[B2GP-PLYP-D3(BJ)//ωB97X-D3(BJ)] appearance of Br⁺ from gaseous TeHBr under electron impact (co-products: TeH + 2 e⁻) (remark: not checked against measurements): thermochemical threshold energy at 0 K = 13.66 eV
[ωB97M-V//ωB97X-D3(BJ)] loss of I⁻ from CFClI on gas-phase electron attachment to leave neutral CFCl (remark: not checked against measurements): thermochemical threshold energy at 0 K = -1.82 eV
[rev-vdW-DF2] SiCl adlayer/TiSi(210) (Si-terminated, b < c < a), 0.97 nm² cell (remark: at best metastable in rev-vdW-DF2): work function (11.3 per nm²) = 5.43 eV, mean Bader charge per adsorbate (11.3 per nm²) = -0.18 e
[transition-state theory on r²SCAN+rVV10] β-Si3N4(0001) with 6.0 OH and 6.0 NH per nm², reaction O-H* + Ru(tmm)(CO)3 → O-Ru(CO)3(tmm·H)* (Ru(tmm)(CO)3 = tricarbonyl(trimethylenemethane)ruthenium) at a full inhibitor layer of (dimethylamino)trimethylsilane (bound by SiMe3(NMe2) + H* → SiC3H9* + C2H7N; 2.0 per nm²), less one molecule per cell,, 1.50 nm² cell, gas at 10 Pa (remark: not checked against measurements; the product can fall back, so it assumes a further step that takes 1 s; the slab has a lower form; with estimated vibrations): log10 of the net rate per site in s⁻¹, ignoring competing reactions (150 °C) = -9.9, log10 of the net rate per site in s⁻¹, ignoring competing reactions (250 °C) = -9.2, log10 of the net rate per site in s⁻¹, ignoring competing reactions (350 °C) = -10.0
[harmonic transition-state theory on rev-vdW-DF2] step in which adsorbed H2O and adsorbed I react to give adsorbed HI and adsorbed OH on Ni/Si-terminated NiSi(111) (remark: this method missed its lab check on barriers): log10 of the forward rate constant in s⁻¹ (200 °C, per site at unit coverages) = 7.4, log10 of the forward rate constant in s⁻¹ (300 °C, per site at unit coverages) = 8.3, log10 of the forward rate constant in s⁻¹ (400 °C, per site at unit coverages) = 8.9, log10 of the backward rate constant in s⁻¹ (300 °C, per site at unit coverages) = 10.7
[rev-vdW-DF2] SiHCl on Si-terminated Mo5Si3(110): shortest bond from adsorbate Si to surface Mo = 2.52 Å, Si-H bond length within the adsorbate = 1.50 Å, Si-Cl bond length within the adsorbate = 2.11 Å
[HSE06 on r²SCAN geometries] non-crystalline Ga2O3, Ga atom (bonded to 4 O; 3.76 Å from the defect) at interstitial H (charge -1; as a hydroxyl; nearest metals Ga at 2.4 Å, Ga at 2.7 Å, Ga at 2.8 Å, Ga at 2.9 Å and Ga at 3.1 Å) (remark: such values missed their lab check; a learned potential made the glass; metals trap two of the electrons, and in HSE06 such forms are almost never as stable as charge +1): quadrupole coupling C_Q of ⁷¹Ga = -15.2 MHz
[PBE0-D3(BJ)//ωB97X-D3(BJ)] gas-phase ion-pair formation e⁻ + Ga(CH2tBu)Cl2 → Ga(CH2tBu)Cl⁺ + Cl⁻ + e⁻ (remark: not checked against measurements): thermochemical threshold energy at 0 K = 7.34 eV
[rev-vdW-DF2] decomposition of the SiH adsorbate to H and Si adatoms on molybdenum (111): Si-H distance in the transition state (breaking bond) = 1.81 Å, magnitude of the transition state's imaginary frequency (rigid slab) = 462 cm-1, net Bader charge on the adsorbate in the transition state = -0.62 e, zero-point correction to the forward barrier = -0.05 eV
[ωB97M-V//r²SCAN+rVV10] surface-fluorinated monoclinic HfO2(-111) (F coverage: 18.3 atoms/nm²), reaction Hf(PMe3)* + PMe3(g) → Hf(PMe3)2* at a top Hf atom (originally bonded to already come out onto the surface, 6.3 Å from its site, and has 6 F), in a rebuilt form of the surface, 1.31 nm² cell (remark: not checked against measurements; a state may be metastable; the surface has many rebuilt forms, and lower ones may exist; the surface is metastable, as it has a lower form): reaction energy of the ligand's uptake = -1.42 eV
[r²SCAN+rVV10] a-Ta2O5 with an OH site density of 4.7 sites/nm², reaction O-H* + MoO2Cl2 → O-MoO2Cl* + HCl, 1.27 nm² cell (remark: not checked against measurements; one patch of a glass that a learned potential made; other bonds change too; the slab has a lower form): reaction energy (from the separated reactants to the adsorbed products) = -1.27 eV, reaction energy (from the separated reactants to the separated products) = -0.87 eV, desorption energy of the gaseous product = 0.40 eV
[HISS] an O vacancy in amorphous In-Ga-Zn oxide (In:Ga:Zn = 5:1:3), 168-atom sample no. 3, Fermi level at the conduction band minimum, against ½O2 (remark: a learned potential made the glass; not checked against measurements): lowest formation energy plus long-range migration barrier (charge +2) = 4.12 eV